[Boltzmann equation in PET-MAD, on a structure that the potential relaxed and DFT didn't] RbNaAl2Bi3Sb5 (Pmn21), temperature: 300: ratio of coherences' conductivity κC to total lattice thermal conductivity at 300 K (Boltzmann equation, machine-learned force field) = 13.32 %, four-phonon scattering fraction for heat-carrying phonons at 300 K (BTE, MLIP) = 16.6 %, phonon mean free path at 50% cumulative lattice thermal conductivity at 300 K (BTE, machine-learning potential) = 8.7 nm, lattice thermal conductivity along the a axis at 300 K from the Boltzmann transport equation with a machine learning interatomic potential = 1.17 W/m·K, lattice thermal conductivity along the b axis at 300 K from the Boltzmann transport equation with a machine-learning potential = 0.33 W/m·K, MLIP-based BTE lattice thermal conductivity along c at 300 K = 0.32 W/m·K
[Boltzmann equation in PET-MAD, on a structure that the potential relaxed and DFT didn't] RbTlAl2O4 (Pbca), temperature: 300: ratio of coherences' conductivity κC to total lattice thermal conductivity at 300 K (Boltzmann equation, machine-learned force field) = 52.09 %, four-phonon scattering fraction for heat-carrying phonons at 300 K (BTE, MLIP) = 10.8 %, phonon mean free path at 50% cumulative lattice thermal conductivity at 300 K (BTE, machine-learning potential) = 1.5 nm, lattice thermal conductivity along the a axis at 300 K from the Boltzmann transport equation with a machine learning interatomic potential = 1.52 W/m·K, lattice thermal conductivity along the b axis at 300 K from the Boltzmann transport equation with a machine-learning potential = 1.87 W/m·K, MLIP-based BTE lattice thermal conductivity along c at 300 K = 1.72 W/m·K
[Boltzmann equation in PET-MAD, on a structure that the potential relaxed and DFT didn't] YSnGeSi6O (R-3m), temperature: 300: ratio of coherences' conductivity κC to total lattice thermal conductivity at 300 K (Boltzmann equation, machine-learned force field) = 2.57 %, four-phonon scattering fraction for heat-carrying phonons at 300 K (BTE, MLIP) = 7.1 %, phonon mean free path at 50% cumulative lattice thermal conductivity at 300 K (BTE, machine-learning potential) = 49.4 nm, lattice thermal conductivity along the a axis at 300 K from the Boltzmann transport equation with a machine learning interatomic potential = 24.94 W/m·K, lattice thermal conductivity along the b axis at 300 K from the Boltzmann transport equation with a machine-learning potential = 24.94 W/m·K, MLIP-based BTE lattice thermal conductivity along c at 300 K = 5.36 W/m·K
[Boltzmann equation in PET-OMat, on a structure that the potential relaxed and DFT didn't] magnesium nickel oxide (Mg4NiO5) (I4/mmm, No. 139), temperature: 300: ratio of coherences' conductivity κC to total lattice thermal conductivity at 300 K (Boltzmann equation, machine-learned force field) = 3.39 %, four-phonon scattering fraction for heat-carrying phonons at 300 K (BTE, MLIP) = 7.4 %, phonon mean free path at 50% cumulative lattice thermal conductivity at 300 K (BTE, machine-learning potential) = 34.6 nm, lattice thermal conductivity along the a axis at 300 K from the Boltzmann transport equation with a machine learning interatomic potential = 24.22 W/m·K, lattice thermal conductivity along the b axis at 300 K from the Boltzmann transport equation with a machine-learning potential = 24.22 W/m·K, MLIP-based BTE lattice thermal conductivity along c at 300 K = 15.42 W/m·K
[Boltzmann equation in PET-MAD, on a structure that the potential relaxed and DFT didn't] InGaAl2N4 (P-4m2), temperature: 300: ratio of coherences' conductivity κC to total lattice thermal conductivity at 300 K (Boltzmann equation, machine-learned force field) = 0.00 %, four-phonon scattering fraction for heat-carrying phonons at 300 K (BTE, MLIP) = 3.0 %, phonon mean free path at 50% cumulative lattice thermal conductivity at 300 K (BTE, machine-learning potential) = 187.1 nm, lattice thermal conductivity along the a axis at 300 K from the Boltzmann transport equation with a machine learning interatomic potential = 118.27 W/m·K, lattice thermal conductivity along the b axis at 300 K from the Boltzmann transport equation with a machine-learning potential = 118.27 W/m·K, MLIP-based BTE lattice thermal conductivity along c at 300 K = 52.36 W/m·K
[Boltzmann equation in PET-MAD, on a structure that the potential relaxed and DFT didn't] Al2S3 (aluminium sulfide) (Cmc21, No. 36), temperature: 300: ratio of coherences' conductivity κC to total lattice thermal conductivity at 300 K (Boltzmann equation, machine-learned force field) = 1.42 %, four-phonon scattering fraction for heat-carrying phonons at 300 K (BTE, MLIP) = 9.9 %, phonon mean free path at 50% cumulative lattice thermal conductivity at 300 K (BTE, machine-learning potential) = 63.1 nm, lattice thermal conductivity along the a axis at 300 K from the Boltzmann transport equation with a machine learning interatomic potential = 9.31 W/m·K, lattice thermal conductivity along the b axis at 300 K from the Boltzmann transport equation with a machine-learning potential = 11.23 W/m·K, MLIP-based BTE lattice thermal conductivity along c at 300 K = 14.15 W/m·K
[Boltzmann equation in PET-MAD, on a structure that the potential relaxed and DFT didn't] calcium magnesium molybdenum oxide (CaMgMo3O8) (P63mc, No. 186), temperature: 300: ratio of coherences' conductivity κC to total lattice thermal conductivity at 300 K (Boltzmann equation, machine-learned force field) = 6.00 %, four-phonon scattering fraction for heat-carrying phonons at 300 K (BTE, MLIP) = 5.0 %, phonon mean free path at 50% cumulative lattice thermal conductivity at 300 K (BTE, machine-learning potential) = 22.6 nm, lattice thermal conductivity along the a axis at 300 K from the Boltzmann transport equation with a machine learning interatomic potential = 7.43 W/m·K, lattice thermal conductivity along the b axis at 300 K from the Boltzmann transport equation with a machine-learning potential = 7.43 W/m·K, MLIP-based BTE lattice thermal conductivity along c at 300 K = 3.53 W/m·K
[Boltzmann equation in PET-MAD, on a structure that the potential relaxed and DFT didn't] Cs8Tl3Pb2Bi3O12 (R3, No. 146), temperature: 300: ratio of coherences' conductivity κC to total lattice thermal conductivity at 300 K (Boltzmann equation, machine-learned force field) = 29.81 %, four-phonon scattering fraction for heat-carrying phonons at 300 K (BTE, MLIP) = 12.1 %, phonon mean free path at 50% cumulative lattice thermal conductivity at 300 K (BTE, machine-learning potential) = 22.6 nm, lattice thermal conductivity along the a axis at 300 K from the Boltzmann transport equation with a machine learning interatomic potential = 0.62 W/m·K, lattice thermal conductivity along the b axis at 300 K from the Boltzmann transport equation with a machine-learning potential = 0.62 W/m·K, MLIP-based BTE lattice thermal conductivity along c at 300 K = 0.58 W/m·K
[Boltzmann equation in PET-MAD, on a structure that the potential relaxed and DFT didn't] potassium sodium tin germanide (K7NaSn2Ge6) (Pa-3, No. 205), temperature: 300: ratio of coherences' conductivity κC to total lattice thermal conductivity at 300 K (Boltzmann equation, machine-learned force field) = 65.24 %, four-phonon scattering fraction for heat-carrying phonons at 300 K (BTE, MLIP) = 9.6 %, phonon mean free path at 50% cumulative lattice thermal conductivity at 300 K (BTE, machine-learning potential) = 4.7 nm, lattice thermal conductivity along the a axis at 300 K from the Boltzmann transport equation with a machine learning interatomic potential = 0.20 W/m·K, lattice thermal conductivity along the b axis at 300 K from the Boltzmann transport equation with a machine-learning potential = 0.20 W/m·K, MLIP-based BTE lattice thermal conductivity along c at 300 K = 0.20 W/m·K
[Boltzmann equation in PET-MAD, on a structure that the potential relaxed and DFT didn't] copper palladium oxide (CuPd3O4) (Pnnm, No. 58), temperature: 300: ratio of coherences' conductivity κC to total lattice thermal conductivity at 300 K (Boltzmann equation, machine-learned force field) = 1.00 %, four-phonon scattering fraction for heat-carrying phonons at 300 K (BTE, MLIP) = 8.0 %, phonon mean free path at 50% cumulative lattice thermal conductivity at 300 K (BTE, machine-learning potential) = 107.0 nm, lattice thermal conductivity along the a axis at 300 K from the Boltzmann transport equation with a machine learning interatomic potential = 32.10 W/m·K, lattice thermal conductivity along the b axis at 300 K from the Boltzmann transport equation with a machine-learning potential = 34.31 W/m·K, MLIP-based BTE lattice thermal conductivity along c at 300 K = 38.69 W/m·K
[Boltzmann equation in PET-OMat, on a structure that the potential relaxed and DFT didn't] Li2CuO2 (lithium cuprate) (Immm, No. 71), temperature: 300: ratio of coherences' conductivity κC to total lattice thermal conductivity at 300 K (Boltzmann equation, machine-learned force field) = 2.00 %, four-phonon scattering fraction for heat-carrying phonons at 300 K (BTE, MLIP) = 6.0 %, phonon mean free path at 50% cumulative lattice thermal conductivity at 300 K (BTE, machine-learning potential) = 23.2 nm, lattice thermal conductivity along the a axis at 300 K from the Boltzmann transport equation with a machine learning interatomic potential = 11.82 W/m·K, lattice thermal conductivity along the b axis at 300 K from the Boltzmann transport equation with a machine-learning potential = 22.64 W/m·K, MLIP-based BTE lattice thermal conductivity along c at 300 K = 13.64 W/m·K
[Boltzmann equation in PET-MAD, on a structure that the potential relaxed and DFT didn't] silver cadmium indium selenide (AgCd2InSe4) (I-42m, No. 121), temperature: 300: ratio of coherences' conductivity κC to total lattice thermal conductivity at 300 K (Boltzmann equation, machine-learned force field) = 9.60 %, four-phonon scattering fraction for heat-carrying phonons at 300 K (BTE, MLIP) = 39.3 %, phonon mean free path at 50% cumulative lattice thermal conductivity at 300 K (BTE, machine-learning potential) = 24.9 nm, lattice thermal conductivity along the a axis at 300 K from the Boltzmann transport equation with a machine learning interatomic potential = 1.18 W/m·K, lattice thermal conductivity along the b axis at 300 K from the Boltzmann transport equation with a machine-learning potential = 1.18 W/m·K, MLIP-based BTE lattice thermal conductivity along c at 300 K = 1.19 W/m·K
[Boltzmann equation in PET-MAD, on a structure that the potential relaxed and DFT didn't] Sc2TeO6 (scandium tellurate) (P42/mnm, No. 136), temperature: 300: ratio of coherences' conductivity κC to total lattice thermal conductivity at 300 K (Boltzmann equation, machine-learned force field) = 2.44 %, four-phonon scattering fraction for heat-carrying phonons at 300 K (BTE, MLIP) = 3.8 %, phonon mean free path at 50% cumulative lattice thermal conductivity at 300 K (BTE, machine-learning potential) = 55.2 nm, lattice thermal conductivity along the a axis at 300 K from the Boltzmann transport equation with a machine learning interatomic potential = 17.92 W/m·K, lattice thermal conductivity along the b axis at 300 K from the Boltzmann transport equation with a machine-learning potential = 17.92 W/m·K, MLIP-based BTE lattice thermal conductivity along c at 300 K = 17.31 W/m·K
[Boltzmann equation in PET-MAD, on a structure that the potential relaxed and DFT didn't] ordered In0.5Ga0.5N (P-4m2, No. 115), temperature: 300: ratio of coherences' conductivity κC to total lattice thermal conductivity at 300 K (Boltzmann equation, machine-learned force field) = 0.00 %, four-phonon scattering fraction for heat-carrying phonons at 300 K (BTE, MLIP) = 7.0 %, phonon mean free path at 50% cumulative lattice thermal conductivity at 300 K (BTE, machine-learning potential) = 187.1 nm, lattice thermal conductivity along the a axis at 300 K from the Boltzmann transport equation with a machine learning interatomic potential = 102.91 W/m·K, lattice thermal conductivity along the b axis at 300 K from the Boltzmann transport equation with a machine-learning potential = 102.91 W/m·K, MLIP-based BTE lattice thermal conductivity along c at 300 K = 75.64 W/m·K
[Boltzmann equation in PET-OMat, on a structure that the potential relaxed and DFT didn't] BaV2P2O8 (R-3, No. 148), temperature: 300: ratio of coherences' conductivity κC to total lattice thermal conductivity at 300 K (Boltzmann equation, machine-learned force field) = 14.25 %, four-phonon scattering fraction for heat-carrying phonons at 300 K (BTE, MLIP) = 11.2 %, phonon mean free path at 50% cumulative lattice thermal conductivity at 300 K (BTE, machine-learning potential) = 4.4 nm, lattice thermal conductivity along the a axis at 300 K from the Boltzmann transport equation with a machine learning interatomic potential = 2.72 W/m·K, lattice thermal conductivity along the b axis at 300 K from the Boltzmann transport equation with a machine-learning potential = 2.72 W/m·K, MLIP-based BTE lattice thermal conductivity along c at 300 K = 1.03 W/m·K
[Boltzmann equation in PET-MAD, on a structure that the potential relaxed and DFT didn't] CdGa2GeAs4 (I-4, No. 82), temperature: 300: ratio of coherences' conductivity κC to total lattice thermal conductivity at 300 K (Boltzmann equation, machine-learned force field) = 1.05 %, four-phonon scattering fraction for heat-carrying phonons at 300 K (BTE, MLIP) = 9.9 %, phonon mean free path at 50% cumulative lattice thermal conductivity at 300 K (BTE, machine-learning potential) = 195.4 nm, lattice thermal conductivity along the a axis at 300 K from the Boltzmann transport equation with a machine learning interatomic potential = 12.09 W/m·K, lattice thermal conductivity along the b axis at 300 K from the Boltzmann transport equation with a machine-learning potential = 12.09 W/m·K, MLIP-based BTE lattice thermal conductivity along c at 300 K = 10.36 W/m·K